AuAl in P21/m, cell with β = 92°; PBEsol (remark: not checked against measurements); Schottky defect formation energy per formula unit (defects far apart) 1.82 eV; antisite pair formation energy (defects far apart) 1.93 eV; Au Frenkel pair formation energy (defects far apart) 2.56 eV; Al Frenkel pair formation energy (defects far apart) 2.88 eV